Computed values

[r2SCAN+rVV10] Ba₁₁Te₃Se₆F₄ [R3̄m, #166]: magnetization M = 0.00 μB/atom
[rev-vdW-DF2] Sr₂PtI₂ [P3̄m1, #164]: magnetization M = 0.00 μB/atom
[DFT-r2SCAN] Hf₂Pd₃Au₃ [P4̄m2, #115]: magnetization M = 0.00 μB/atom
[DFT-r2SCAN] Ba₂LaSbO₆ [R3̄, #148]: magnetization M = 0.00 μB/atom
[DFT-r2SCAN] Rb₂Pt₃Tl₅ [P6/mmm, #191]: magnetization M = 0.00 μB/atom
[r2SCAN+rVV10] RaNiPdSi₂ [Pbcm, #57]: magnetization M = 0.00 μB/atom
[DFT-PBE] Rb₄Au₇Sn₂ [R3̄m, #166]: magnetization M = 0.00 μB/atom
[BEEF-vdW] LuCuGa₃ [I4mm, #107]: magnetization M = 0.00 μB/atom